Calculated properties

[r²SCANh] BeHg3S2Se2 [#42]: computed direct band gap = 1.065 eV
[DFT (LDA)] BSe [#166]: computed direct band gap = 2.838 eV